Calculated properties

DFT (r2SCAN) gives AgTi (Pm-3m) (with the lattice vectors of TiRu) a max. atomic spin moment ms of 0.815 Bohr magnetons.